Crystal	Symmetry	Functional	Result
Cl$_{4}$CuGa	Pna2$_{1}$	r2SCAN	first-neighbor distance r(Ga–Cl) 2.19 Å; first-neighbor distance r(Cu–Cl) 2.31 Å
In$_{3}$Mg$_{8}$Ni$_{2}$	Cmmm	r2SCAN	first-neighbor distance r(Mg–Ni) 2.57 Å; smallest magnesium–magnesium separation d$_{min}$ 2.73 Å; first-neighbor distance r(Mg–In) 2.91 Å
InRh$_{4}$Sc$_{2}$Zn	R-3m	r2SCAN	first-neighbor distance r(Sc–Rh) 2.63 Å; first-neighbor distance r(Rh–Zn) 2.68 Å; first-neighbor distance r(Rh–In) 2.74 Å
MnBr$_{2}$·4H$_{2}$O	P2$_{1}$/c	r2SCAN+U+rVV10	first-neighbor distance r(O–H) 0.97 Å; first-neighbor distance r(Mn–O) 2.16 Å; first-neighbor distance r(H–Br) 2.29 Å
Ge$_{7}$Rh$_{5}$	I4mm	r2SCAN	first-neighbor distance r(Rh–Ge) 2.37 Å
LaCuSnS3	P21/m	r2SCAN	first-neighbor distance r(Cu–S) 2.35 Å; first-neighbor distance r(La–S) 2.77 Å; first-neighbor distance r(Sn–S) 2.87 Å
CsCaH2F	P4/mmm	r2SCAN	first-neighbor distance r(Ca–F) 2.26 Å; first-neighbor distance r(Ca–H) 2.29 Å; first-neighbor distance r(Cs–H) 3.22 Å
Te$_{8}$Ti$_{4}$V	R-3m	r2SCAN+rVV10	first-neighbor distance r(Ti–Te) 2.78 Å; first-neighbor distance r(V–Te) 2.80 Å